DFT results

LuFe10Si2 (Immm) by DFT-r2SCAN → density 7.93 g/cm³, energy above competing phases 23 meV/atom, cohesive energy 4.83 eV/atom, states at Fermi level 0.56 per eV per atom
Zn<sub>7</sub>Ni<sub>8</sub>SnO<sub>16</sub> (R-3m) by r²SCAN+U → density 6.87 g/cm³, energy above competing phases 166 meV/atom
Mg<sub>2</sub>TiIr<sub>5</sub>B<sub>2</sub> (P4/mbm) by DFT-r2SCAN → volume 13.2 Å³/atom
Gd<sub>2</sub>HgO<sub>4</sub> (C2/m) by DFT-r2SCAN (remark: the magnetic order is undecided) → largest atomic moment 6.85 μB, magnetisation 0.00 T, lead of parallel spins over the best other order -3 meV per magnetic atom
Nb<sub>5</sub>Al<sub>3</sub> (I4/mcm) by DFT-r2SCAN → shear modulus 66 GPa, Young's modulus 175 GPa
Cu<sub>2</sub>ZnGeTe<sub>3</sub>S (Cm), (010) surface by RPBE → adsorption energy of H by RPBE 0.52 eV
Zr<sub>8</sub>C<sub>3</sub>N<sub>2</sub> (C2/m) by r²SCAN+rVV10 → shear modulus 99 GPa, Young's modulus 247 GPa
FeGeO<sub>3</sub> clinopyroxene (C2/c) by r²SCAN+U → theoretical least direct gap 1.22 eV
ThRu<sub>3</sub>C (Pm-3m) by r²SCAN+rVV10 → shear modulus 115 GPa, Young's modulus 299 GPa
UZrN<sub>2</sub> (R-3m) by DFT-r2SCAN → lowest plasma frequency of any direction 4.28 eV, highest plasma frequency of any direction 4.32 eV, plasma frequency along a 4.32 eV, plasma frequency along b 4.32 eV, plasma frequency along c 4.28 eV, root-mean-square Fermi velocity 5.13 10⁵ m/s
NbWS<sub>4</sub> (Pm) by r²SCAN+D4 → barrier to sliding 1.62 meV/Å², barrier to sliding, at the harder gap if there are two 1.62 meV/Å²
Cu<sub>2</sub>B<sub>2</sub>SeS<sub>3</sub> (C2) by r²SCAN+rVV10 → bulk modulus 120 GPa
CuMgInTe<sub>3</sub> (P-4) by DFT-HSE06 → theoretical least direct gap 1.38 eV, theoretical band gap with spin-orbit coupling 1.15 eV
Pt<sub>6</sub>Cu<sub>2</sub>Al (P4<sub>2</sub>/mnm), (301) surface by DFT-r2SCAN → adsorption energy of H by r2SCAN -0.61 eV, adsorption energy of CO by r2SCAN -1.891 eV, adsorption energy of H less that of CO by r2SCAN 1.28 eV
AlSbTe (Pnma) by r²SCAN+rVV10 → shear modulus 19 GPa, Young's modulus 46 GPa
TiNiP (Pnma) by OFR2 → energy of formation -1.08 eV/atom
cubic pyrochlore Ca<sub>2</sub>Ta<sub>2</sub>O<sub>7</sub> by DFT-HSE06 → net moment 0.00 μB/atom
BaPd<sub>2</sub>Ga (Pnma) by r²SCAN+rVV10 → bulk modulus 72 GPa
HfMoMn (Imma) by DFT-r2SCAN → energy of formation -0.14 eV/atom
Sc<sub>5</sub>Ge<sub>2</sub> (C2/c), (111) surface by RPBE → adsorption energy of N by RPBE -2.70 eV
LuInO<sub>3</sub> (P6<sub>3</sub>cm) by r²SCAN+rVV10 → theoretical band gap 2.26 eV
Mg<sub>4</sub>Ag<sub>3</sub>Sn (R-3m), (0001) surface by DFT-r2SCAN (remark: perhaps lowered by a distortion) → surface energy 0.70 J/m2
clinopyroxene-type LiVO<sub>3</sub> by TASK → theoretical excess of the least direct gap over the band gap in TASK 0.10 eV
Mg<sub>8</sub>Zn<sub>7</sub>SnSi<sub>16</sub>As<sub>32</sub> (I-4) by r²SCANh → net moment 0.00 μB/atom
Cd5Te4Se (I-4) by the study of doping limits (r²SCAN+rVV10, against HSE06's band edges) → p-type doping limit above the valence-band top -0.17 eV, n-type doping limit below the conduction-band bottom -0.40 eV, lower doping limit -0.40 eV
ordered KTe<sub>0.5</sub>S<sub>1.5</sub> (Pnma), (011) surface by r²SCAN+rVV10 (remark: about 1.2 eV less on a face of like energy) → semilocal electron affinity 3.03 eV, semilocal ionisation energy 5.47 eV
Zr<sub>2</sub>Zn<sub>2</sub>In (P4/mbm), (001) surface by DFT-r2SCAN → surface energy 1.62 J/m2
Ti3V2Ge3 (P63/mcm) by DFT-r2SCAN → bulk modulus 145 GPa
La2O(CN2)2 (C2/c) by derived from HSE06, and from the study of self-trapping (r²SCAN+rVV10, with the carrier's self-interaction removed), with any spin-orbit correction → theoretical band gap, with any spin-orbit shift, less the depth of the self-trapped hole's level 3.44 eV
NaBa<sub>2</sub>OsO<sub>6</sub> (Fm-3m) by DFT-r2SCAN → shear modulus 49 GPa, Young's modulus 126 GPa
LaAuAl (Pnma) by DFT-r2SCAN → theoretical band gap 0.00 eV
Y<sub>4</sub>HfN<sub>5</sub> (C2/m) by DFT-r2SCAN → net moment 0.00 μB/atom